Simulation summary

## tin dopant replacing germanium at site 5 of atomic plane 4 (coordinated by 1 Ge and 3 Si) at the interface between Si0.5Ge0.5 and amorphous Ti0.50(Si,Ge)0.50, wide sample 3
r2SCAN meta-GGA results
volume added by the dopant: 5.32 Å³
energy left once the dopant is taken out: -0.00055 eV
volume change left once the dopant is taken out, in size: 0.097 Å³

## Sb_Si at the a-Y0.33Si0.67/Si contact (plane 2, site 1, 4 Si neighbours, sample 2)
r2SCAN meta-GGA results
volume added by the dopant: 8.95 Å³
energy left once the dopant is taken out: 0.00029 eV
volume change left once the dopant is taken out, in size: 0.15 Å³